[r2SCAN with semicore states] amorphous mixed oxide of indium, gallium and zinc in the atomic proportions 2:2:1, 98 O atoms, quenched, defect-free, sample ID 6 (remark: such values missed their lab check; a learned potential made the glass): mean size of the quadrupole coupling C_Q of ¹⁷O (over all) = 4.12 MHz, mean size of the quadrupole coupling C_Q of ¹⁷O (over the 60 bonded to 3 metals) = 4.73 MHz, mean size of the quadrupole coupling C_Q of ¹⁷O (over the 38 bonded to 4 metals) = 3.16 MHz
[r2SCAN] interstitial H at the coincidence interface of Al-terminated θ-CuAl2(001) with Ti(0001), one solute atom per 1.08 nm², matched at 3:15 surface cells, rotated by 15°, Ti strained by 0.1% and -3.6% (remark: not checked against measurements; an idealized interface, with no sites tried inside the Ti; the partner has distorted; the host has moments that may be an artifact; the interface was relaxed in a higher electronic state; the conductor would break within itself first): free-surface segregation energy from an interstitial site in bulk CuAl2 (negative if bound) (solute on the CuAl2 fracture surface) = -0.78 eV